| formula | case | functional | remark | result |
|---|---|---|---|---|
| the reaction WO2* → WO* + O* on Si-terminated tetragonal WSi2(112) precovered with 16.9 Si per nm² | 1.24 nm² cell | harmonic transition-state theory on r2SCAN+rVV10//rev-vdW-DF2 | the same calculation in rev-vdW-DF2 missed its lab check on clean surfaces' barriers; the layer has a lower arrangement that the search missed; the surface itself rearranges | log10 of the reactive uptake coefficient per gas-surface collision at T = 300 °C 0.0 |
| dissociation of adsorbed SiH2I2 into SiHI2* and H* on Si-terminated TaSi2(10-12) bearing 3.9 N(CH3)2 per nm² | lateral cell area: 1.53 nm² | harmonic transition-state theory on rev-vdW-DF2 | this method missed its lab check on clean surfaces' barriers; the layer rearranges into a higher form than its reference, and a lower one may exist; the barrier may be far too high, as the top wasn't joined to the reactant; any barrier to entering the layer is left out; no saddle, as the path falls straight to the products | log10 of the reactive uptake coefficient at 300 °C, excluding site blocking by the layer -6.4 |
| elementary reaction SiH2I2* → SiH2I* + I* on the Si-terminated (111) surface of C54-phase TiSi2 at a preadsorbed F coverage of 15.4 nm⁻² | lateral cell area: 1.36 nm² | harmonic transition-state theory on RPBE//rev-vdW-DF2 | the layer has a lower arrangement that the search missed; the surface itself rearranges; counts from the reactant's rearranged layer; the top may be too high, as its layer is in a higher form than the reactant's; may include a further rebuilding of the surface | log10 of the reactive uptake coefficient at 300 °C, excluding site blocking by the layer -33.3 |
| Si2Cl6* → 2 SiCl3* over Si-terminated Mo3Si(110) bearing 3.0 CO per nm² | lateral cell area: 1.35 nm² | harmonic transition-state theory on r2SCAN+rVV10//rev-vdW-DF2 | the same calculation in rev-vdW-DF2 missed its lab check on clean surfaces' barriers; any barrier to entering the layer is left out; DFT didn't follow the whole path; may be too fast, as any rise to the separated fragments isn't counted | log10 of the reactive uptake coefficient at 300 °C, excluding site blocking by the layer -7.2 |